Simulation summary

[DFT (r2SCAN)] MgPdPtIn [F-43m]: unscreened plasma energy of free electrons = 7.63 eV, lowest plasmon = 14.21 eV, plasmonic quality −ε1/ε2 at 633 nm = 1.5, sunlight absorbed by an opaque piece = 26 %, daylight through a 10 nm film = 55 %, mean interband ε2 from 800 to 2500 nm = 14
[DFT (r2SCAN)] orthorhombic AuPdBa3 [Amm2, no. 38]: mean Bader basin volume (Ba) = 35.4 Å³, mean Bader basin volume (Pd) = 43.3 Å³, mean Bader basin volume (Au) = 49.8 Å³
[r2SCAN+U] tetragonal U2RaK2O7 [I4/mmm, no. 139]: formation energy = -3.14 eV per atom
[hybrid DFT (HSE06)] pyrite-type NiSe2 [Pa-3]: theoretical band gap = 1.60 eV
[r2SCAN+rVV10 shifted to the HSE06 gap] monoclinic C6H6ClNO2S [Cc, no. 9]: refractive index at long wavelengths = 1.76, electronic permittivity = 3.08, refractive index at 589 nm = 1.79, birefringence at long wavelengths = 0.297, birefringence at 589 nm = 0.331, Abbe number = 26
[DFT (r2SCAN)] Ca2Au6In3 [Cmmm]: width of hyperbolic range = 0.00 eV, mean interband ε2 from 800 to 2500 nm = 43
[r2SCAN+rVV10] monoclinic potassium dithiomolybdate [C2/c, no. 15]: field gradient Vzz (K) = -1.32 ×10²¹ V/m², field gradient's asymmetry (K) = 0.98, quadrupole coupling size (K) = 1.92 MHz, highest NQR line (K) = 1.10 MHz, field gradient Vzz (Mo) = -4.09 ×10²¹ V/m², field gradient's asymmetry (Mo) = 0.97
[r2SCAN+rVV10] monoclinic SnMnCu2Te3S [Cm, no. 8]: distance to the next valence band of its spin = 0.02 eV
[DFT (r2SCAN)] orthorhombic Pd3Sr4Ge [Pmm2, no. 25]: field gradient Vzz (Ge) = 2.18 ×10²¹ V/m², field gradient's asymmetry (Ge) = 0.89, quadrupole coupling size (Ge) = 10.3 MHz, highest NQR line (Ge) = 1.60 MHz
[DFT (r2SCAN)] Zr5Ge2Si2 [Cmce]: reflectance (450 nm) = 44 %, reflectance (550 nm) = 46 %, reflectance (633 nm) = 48 %, reflectance (650 nm) = 49 %
[DFT (r2SCAN)] rhombohedral Ir3NpCs2O12 [R-3m, no. 166]: volume = 15.4 Å³ per atom
[DFT (r2SCAN)] Au4InSnBi2 [Imma]: width of hyperbolic range = 0.00 eV, mean interband ε2 from 800 to 2500 nm = 49